First-principles data

InGaZnO₄ (amorphous, surface OH: 6.9 nm⁻²), band of the umbrella of CH3 bonded to Al (2 modes per cell) at the reacting site before the step O-H* + O-AlMe2* → (O)2AlMe* + CH4 (earlier: AlMe3 monomer binds at O-H and loses Me as CH4), in-plane cell area of 1.2 nm² by r²SCAN+rVV10 (remark: such values missed their lab check in r2SCAN+rVV10; one small patch, and a learned potential made the glass; noisy force constants) → harmonic wavenumber of the lowest mode in the band 1183 1/cm, highest harmonic frequency in the band 1202 1/cm, harmonic vibrational frequency for an electric field normal to the surface 1202 1/cm, harmonic frequency ω as probed by a surface-parallel IR field 1186 1/cm
Co(acac)3 adsorbed on Co/Si-terminated CoSi2(110), acac: acetylacetonate by rev-vdW-DF2 → longest carbon-oxygen bond length in the adsorbate 1.47 angstrom
amorphous Si₄O₅N₂ network, reaction Si-O + HCl → Si-Cl + H-O of one molecule with one Si-O bond, attack on Si bonded to 3 O and 1 N, cleaving one typical 1.62 Å bond to O that bridges 2 Si at 124° by r²SCAN on r²SCAN+rVV10 geometries (remark: not checked against measurements; a learned potential made the glass) → pre-reactive complex energy relative to the separated reactants (free molecule and empty glass) 0.20 eV
Ir(111), with a quarter layer of O in fcc hollows (2×2), I atom (bonded to Ti, and to 3 Ir of the surface; one of 2 alike) of intact adsorbed TiI4, coverage 0.98 per nm² by RPBE ΔSCF on r²SCAN+rVV10 geometries (remark: not checked against measurements; at best metastable, as a reacted form is lower; a bond of the surface opens) → core-level I 3d5/2 binding-energy shift (relative to I bonded to Ti in gaseous titanium tetraiodide, after adding the adsorbate-free surface's work function) -0.81 eV